Computed values

Compound & Symmetry & Functional & Fermi-level density of states g(E$_F$) in the presence of SOC [per eV per atom] \\
\hline
In1 Pt2 Zr2 & P4/mbm, tetragonal & r²SCAN & 0.46 \\